Computed values

| Formula | Symmetry | Functional | Remark | Mixing energy relative to Mg$_3$VO$_4$ and Ca$_3$VO$_4$ in the Cmmm structure [meV atom⁻¹] | Voigt-Reuss-Hill Poisson ratio ν$_{VRH}$ | Longitudinal wave velocity of the polycrystalline aggregate [km s⁻¹] | Transverse sound velocity v$_t$ of the polycrystalline aggregate [km s⁻¹] | Debye characteristic temperature from elastic data [K] |
|---|---|---|---|---|---|---|---|---|
| VMg$_2$CaO$_4$ | Cmmm | PBEsol | not the ground state | 45.84 | 0.226 | 8.264 | 4.915 | 740.5 |